crystal & symmetry & system & method & result \\
\hline
Zn2Si2AsP3 & C2 & - & r2SCAN & hole polaron effective mass 0.38 mₑ \\
K2Zn(H2P2O7)2·2H2O & P-1 & interstitial H & DD-RSH-CAM & (-/+) defect level above the top of the valence band 6.56 eV; (-/+) defect level below the bottom of the conduction band 3.83 eV \\